First-principles data

* α-cristobalite SiO2(101) with 4.9 single silanols per nm², O atom (in C10H24N3O3W; bonded to O and C) of the adsorbed product of the step O-W(NtBu)2(NMe2)* + O3 → O-W(NtBu)2(NMeCH2-OOOH)* (earlier: W(NtBu)2(NMe2)2 binds at O-H and loses NMe2 as HNMe2), coverage 0.61 per nm²: r²SCAN ΔSCF on r²SCAN+rVV10 geometries (remark: not checked against measurements; the product may have lower forms) O 1s initial-state shift vs O bound to O in gaseous O₃ -0.57 eV